Computed values

DFT (PBEsol) predicts that HgZnAs in F-43m (remark: doubtful: the cell is unstable against strain in DFT) has a stiffness matrix element C11 of 43.57 GPa, a stiffness matrix element C12 of 68.50 GPa and a stiffness matrix element C44 of -50.78 GPa. PET-MAD-S 1.6 (machine-learned potential) predicts that cubic LiGa2 in Fm-3m (with the lattice vectors of AuGa2) has a stiffness matrix element C11 of 22.23 GPa, a stiffness matrix element C12 of 23.99 GPa and a stiffness matrix element C44 of -5.66 GPa. DFT (r2SCAN) predicts that tetragonal Ti2IrAl in P4/mmm (remark: doubtful: the cell is unstable against strain in DFT) has a stiffness matrix element C11 of 129.8 GPa, a stiffness matrix element C12 of 226.9 GPa, a stiffness matrix element C13 of 137.4 GPa, a stiffness matrix element C33 of 236.8 GPa and a stiffness matrix element C44 of 75.25 GPa. PET-MAD-S 1.6 (machine-learned potential) predicts that tetragonal YPS4 in I-4 has a stiffness matrix element C11 of 45.13 GPa, a stiffness matrix element C12 of 18.66 GPa, a stiffness matrix element C13 of 14.03 GPa, a stiffness matrix element C33 of 22.13 GPa and a stiffness matrix element C44 of 9.73 GPa. SevenNet-0 (machine-learned potential) gives tetragonal ordered AgIn0.5Ga0.5 in P4/mmm (remark: doubtful: it relaxed to a cell whose proportions differ from the given one's by over 8%) a stiffness matrix element C11 of 66.08 GPa, a stiffness matrix element C12 of 57.30 GPa, a stiffness matrix element C13 of 58.23 GPa, a stiffness matrix element C33 of 81.92 GPa and a stiffness matrix element C44 of 0.30 GPa. PET-MAD-S 1.6 (machine-learned potential) gives BeSnS2 in P3m1 a stiffness matrix element C11 of 118.8 GPa, a stiffness matrix element C12 of 34.72 GPa, a stiffness matrix element C13 of 2.82 GPa, a stiffness matrix element C33 of 12.76 GPa and a stiffness matrix element C44 of -0.09 GPa. EAM (force field) gives fluorite-type CuAl2 in Fm-3m a stiffness matrix element C11 of 121.6 GPa, a stiffness matrix element C12 of 83.70 GPa and a stiffness matrix element C44 of -6.82 GPa. PET-MAD-S 1.6 (machine-learned potential) gives PbZnSe2 in P-4m2 (remark: doubtful: the cell is unstable against strain in DFT) a stiffness matrix element C11 of 56.43 GPa, a stiffness matrix element C12 of 25.23 GPa, a stiffness matrix element C13 of 38.49 GPa, a stiffness matrix element C33 of 71.37 GPa and a stiffness matrix element C44 of -48.47 GPa. PET-OMAD-S (machine-learned potential) predicts that body-centered cubic V (at a pressure of 6 GPa) has a stiffness matrix element C11 of 238.3 GPa, a stiffness matrix element C12 of 152.2 GPa and a stiffness matrix element C44 of -6.76 GPa. In the lab, V (Im-3m) at ambient pressure shows a C12 of 118.7 GPa (single crystal, 298 K, adiabatic). In the lab, V (bcc, Im-3m) at ambient pressure shows a C11 of 228.7 GPa (298 K). In the lab, V (cubic, Im-3m) at ambient pressure shows a C44 of 44.83 GPa (single crystal, 100 K). PET-OMAD-S (machine-learned potential) predicts that GaCuS2 in P3m1 (remark: doubtful: the cell is unstable against strain in DFT) has a stiffness matrix element C11 of 53.87 GPa, a stiffness matrix element C12 of 132.2 GPa, a stiffness matrix element C13 of 64.33 GPa, a stiffness matrix element C33 of 174.3 GPa and a stiffness matrix element C44 of -8.52 GPa. PET-OMAD-S (machine-learned potential) predicts that NaN3 in R-3m has a stiffness matrix element C11 of 30.89 GPa, a stiffness matrix element C12 of 11.40 GPa, a stiffness matrix element C13 of 20.38 GPa, a stiffness matrix element C33 of 88.29 GPa and a stiffness matrix element C44 of -3.42 GPa. PET-OMAD-S (machine-learned potential) gives V2TlS2 in I4/mmm (remark: doubtful: the cell is unstable against strain in DFT) a stiffness matrix element C11 of 59.52 GPa, a stiffness matrix element C12 of 121.2 GPa, a stiffness matrix element C13 of 34.79 GPa, a stiffness matrix element C33 of 45.37 GPa and a stiffness matrix element C44 of 21.07 GPa. DFT (PBEsol) predicts that cubic TiNi2B in Fm-3m (remark: doubtful: the cell is unstable against strain in DFT) has a stiffness matrix element C11 of 225.4 GPa, a stiffness matrix element C12 of 230.5 GPa and a stiffness matrix element C44 of -211.1 GPa. PET-OMat-S (machine-learned potential) gives CoAuAl2 in Fm-3m a stiffness matrix element C11 of 140.5 GPa, a stiffness matrix element C12 of 142.7 GPa and a stiffness matrix element C44 of 62.27 GPa. PET-OMat-S (machine-learned potential) predicts that tetragonal IrPtSi2 in P4/mmm has a stiffness matrix element C11 of 225.3 GPa, a stiffness matrix element C12 of 191.5 GPa, a stiffness matrix element C13 of 171.0 GPa, a stiffness matrix element C33 of 249.3 GPa and a stiffness matrix element C44 of -14.46 GPa. DFT (PBEsol) predicts that cubic WRu2In in Fm-3m (remark: doubtful: the cell is unstable against strain in DFT) has a stiffness matrix element C11 of 231.4 GPa, a stiffness matrix element C12 of 273.1 GPa and a stiffness matrix element C44 of 70.47 GPa.